Ca6Te2S3Se (C2) (on the lattice of Sr6Te2S3Se) was studied in PBEsol (remark: without LO-TO splitting), where its ω_max(Γ) equals 219 cm⁻¹. Pd4AuCu (P4/mmm) was studied in PBEsol, where its bulk modulus K equals 194 GPa. MgY2In (Immm) was studied in HSE06, where its average volume per atom equals 26.5 Å³/atom. Within r²SCAN, Y4Zr (I4/m) is found to have a calculated density of 4.852 g/cc, a mean NN distance of 3.438 angstrom, a cell length a of 7.892 angstrom, a c-axis length of 4.910 angstrom and an average Y-site bond length (12 nearest neighbors) of 3.518 angstrom. Within r2SCAN+rVV10, OsGa (Pm-3m) (on the lattice of FeGa) is found to have a theoretical band gap of 0.00 eV. NaMg2Cd2P3 (R-3m) was studied in r²SCAN, where its hole conductivity effective mass (directional harmonic mean) equals 0.198 m_e. Within HSE06, CaPdCl5 (C2/c) is found to have an enthalpy of formation of -1.35 eV per atom. Ag2CuGaF6 (C2/m) was studied in PBEsol+D3(BJ), where its lowest zone-centre optic mode frequency (negative when imaginary) equals 36.27 cm⁻¹.